According to r²SCAN+rVV10 with HSE06's edges, CScSiTc2 [Cmcm, orthorhombic] (partner: GaN(10-10)) has a Schottky barrier EC − EF at the junction with GaN(10−10) (r2SCAN+rVV10, HSE06-corrected band edges) of 1.89 eV and a r2SCAN+rVV10 p-type SBH with GaN(10−10) using band edges from HSE06 of 1.35 eV.

According to r²SCAN with hybrid band edges, a-Sc0.8Hf0.2O1.6 in contact with 4H-SiC (remark: a learned potential made the glass) has a hole injection barrier of 2.29 eV.

According to r²SCAN+rVV10, the hexagonal Sr(0001)/B2 TiTc(111) interface has an interface separation energy of 2.37 J/m^2, a closest atomic contact across the interface of 3.24 Å and a Φ(Sr) − Φ(TiTc) of -1.64 eV.

According to r²SCAN+rVV10, the bcc Li(100)/hexagonal Ru7B3(10-10) interface has an interface separation energy of 2.98 J/m^2, a closest atomic contact across the interface of 2.22 Å and a Φ(Li) − Φ(Ru7B3) of -1.73 eV.